First-principles data

[r²SCAN] monoclinic MnNi4Ge [C2/m], (100) surface, 3.7 Å thick: net magnetization = 0.98 Bohr magnetons per atom
[LDA] trigonal CoNi [P-3m1]: net magnetization = 1.16 Bohr magnetons per atom [experiment: Co0.5Ni0.5 (alloy, fcc, Fm-3m): saturation moment per atom 1.173 μB (298 K)]
[optB88-vdW] YFe2Ge2 [I4/mmm], (100) surface, 3.9 Å film: net magnetization = 0.55 Bohr magnetons per atom
[HSE06] monoclinic LiFeAl2O6 [C2/m], (010) surface, 4.2 Å thick (remark: not the ground state): net magnetization = 0.30 Bohr magnetons per atom
[r²SCAN] tetragonal Rh4CoGa5 [P4/mmm], (110) surface, 8.4 Å thick: net magnetization = 0.08 Bohr magnetons per atom
[N12] tetragonal PrMnGe [P4/nmm]: net magnetization = 1.40 Bohr magnetons per atom
[PBEsol] monoclinic Ru2Co3 [C2/m], (100) surface, 3.6 Å thick: net magnetization = 1.10 Bohr magnetons per atom
[r²SCAN] trigonal GdLa2O3 [P-3m1], (10-10) surface, 9.2 Å thick: net magnetization = 1.21 Bohr magnetons per atom